First-principles data

PET-OMAD-S+D3(BJ) (machine-learned potential) gives ZrI4 in P2/c (+1.2% uniaxial strain along [100]) a volume of 36 Å³ per atom. In the lab, unstrained AlN (P63mc) shows a static permittivity of 8.9 (at 1 GHz). PBE+D4 gives AlN ((0001) in-plane biaxial strain of +2.4%) a static dielectric constant of 9. DFT (PBEsol) predicts that tetragonal Li₂BaSrH₆ in P4/mmm has a theoretical smallest direct gap of 1.740 eV. rev-vdW-DF2 gives In2NP in P-6m2 a volume of 25 Å³ per atom.